Computed values

| Crystal | Symmetry | Method | Average vibrational frequency of the lanthanum atoms [cm-1] | Average vibrational frequency of the yttrium atoms [cm-1] | Average vibrational frequency of the vanadium atoms [cm-1] | Average vibrational frequency of the oxygen atoms [cm-1] |
|---|---|---|---|---|---|---|
| LaY3V4O16 | C222, no. 21 | r²SCAN | 149 | 175 | 429 | 426 |